{"formula": "Ga3AlP4", "sg": "P-43m", "case": "interstitial Ag, an ordered alloy", "xc": "DD-RSH-CAM", "distance from the Ag atom to its nearest neighbour, P (charge +1) [Å]": 2.47, "distance from the Ag atom to its nearest neighbour, P (charge -1) [Å]": 2.32}